DFT results

Task: estimate the GGA-PBEsol result for Co7 Rh1 [#38].
Answer: volume 10.8 Å³/atom

Q: What does r²SCAN give for Cd4 S1 Se5 Zn2 [#156] (-0.5% isotropic strain within the (0001) plane)?
A: The lattice constant a is 4.164 Å, the lattice constant c is 20.83 Å, the density is 5.349 g/cm³, the mean distance to the nearest neighbour is 2.526 Å, the shortest distance from Zn to its first shell of neighbours is 2.448 Å and the longest distance from Zn to its first shell of neighbours is 2.517 Å.